DFT results

orthorhombic BaCaNI (Pmm2); GGA-PBEsol; longest distance from N to its first shell of neighbours 2.537 Å
TaVN2 (Amm2), -0.8% biaxial strain in the (001) plane; r2SCAN meta-GGA; longest distance from N to its first shell of neighbours 2.204 Å; strain normal to the (001) plane 0.456 %
CsReN2F2 (C2/c), -1% uniaxial strain along [100]; GGA-PBEsol; longest distance from N to its first shell of neighbours 1.743 Å; mean transverse strain 0.258 %
monoclinic Sc<sub>5</sub>InN<sub>6</sub> (P2/m), +1% uniaxial deformation along [010]; GGA-PBE; longest distance from N to its first shell of neighbours 2.336 Å; mean transverse strain -0.197 %
monoclinic Hf<sub>5</sub>NbN<sub>6</sub> (C2/m), +2% uniaxial deformation along [100]; GGA-PBEsol; longest distance from N to its first shell of neighbours 2.303 Å; mean transverse strain -0.497 %
orthorhombic ordered Hf<sub>0.75</sub>Zr<sub>0.25</sub>N (Cmmm), pressurized to 3 GPa; GGA-PBE; longest distance from N to its first shell of neighbours 2.300 Å; change in volume -1.104 %
monoclinic InGaAlN<sub>3</sub> (Cc), (100) biaxial strain, ε = +1.2%; GGA-PBEsol; longest distance from N to its first shell of neighbours 2.177 Å; strain normal to the (100) plane -0.823 %
InGaN2 (Pmc21), -0.75% uniaxial strain along [010]; GGA-PBEsol; longest distance from N to its first shell of neighbours 2.168 Å; mean transverse strain 0.218 %
orthorhombic Zr<sub>2</sub>TaNb<sub>2</sub>N<sub>5</sub> (Imm2), +3% uniaxial deformation along [100]; r2SCAN meta-GGA; longest distance from N to its first shell of neighbours 2.314 Å; mean transverse strain -0.958 %
TaNb2CN2 (C2), +3.6% biaxial strain in the (100) plane; DFT-LDA; longest distance from N to its first shell of neighbours 2.314 Å; strain normal to the (100) plane -2.332 %
monoclinic ordered Ga<sub>0.75</sub>Al<sub>0.25</sub>N (Pm), +2.4% uniaxial deformation along [010]; GGA-PBEsol; longest distance from N to its first shell of neighbours 1.964 Å; mean transverse strain -0.595 %
orthorhombic VNCl (Cmmm); GGA-PBE; longest distance from N to its first shell of neighbours 1.972 Å
monoclinic YGa<sub>2</sub>AlN<sub>4</sub> (Pm), -1.6% uniaxial deformation along [100]; GGA-PBEsol; longest distance from N to its first shell of neighbours 2.284 Å; mean transverse strain 0.483 %
AlB3N4 (Pmm2), at 1 GPa; rev-vdW-DF2; longest distance from N to its first shell of neighbours 1.585 Å; change in volume -2.793 %
monoclinic Hf<sub>3</sub>Zr<sub>4</sub>N<sub>7</sub> (C2/m), (100) biaxial strain, ε = +2%; GGA-PBE; longest distance from N to its first shell of neighbours 2.357 Å; strain normal to the (100) plane -1.536 %
Sn3Ge2SiN8 (Pm), +1.5% uniaxial strain along [100]; GGA-PBE; longest distance from N to its first shell of neighbours 2.056 Å; mean transverse strain -0.390 %
Ta8CN7 (Pm), +3% uniaxial strain along [100]; r2SCAN meta-GGA; longest distance from N to its first shell of neighbours 2.152 Å; mean transverse strain -0.976 %
monoclinic HfNb<sub>5</sub>N<sub>6</sub> (C2/m), -2.4% uniaxial deformation along [100]; r2SCAN meta-GGA; longest distance from N to its first shell of neighbours 2.327 Å
orthorhombic AlBN<sub>2</sub> (Pmm2); r2SCAN+rVV10; longest distance from N to its first shell of neighbours 1.556 Å
Ta2W3MoN6 (Amm2), +3% uniaxial strain along [010]; GGA-PBE; longest distance from N to its first shell of neighbours 2.245 Å; mean transverse strain -0.648 %
InGa5N6 (Cm), -1% biaxial strain in the (001) plane; GGA-PBE; longest distance from N to its first shell of neighbours 2.149 Å; strain normal to the (001) plane 0.758 %
orthorhombic LuSc<sub>2</sub>N<sub>3</sub> (Immm), +2.4% uniaxial deformation along [001]; GGA-PBE; longest distance from N to its first shell of neighbours 2.365 Å; mean transverse strain -0.417 %
monoclinic In<sub>3</sub>GaAl<sub>2</sub>N<sub>6</sub> (Cm), -3% uniaxial deformation along [100]; GGA-PBEsol; longest distance from N to its first shell of neighbours 2.173 Å; mean transverse strain 0.839 %
Zn2GeSiN4 (P21), +1% biaxial strain in the (001) plane; DFT-LDA; longest distance from N to its first shell of neighbours 2.034 Å; strain normal to the (001) plane -0.688 %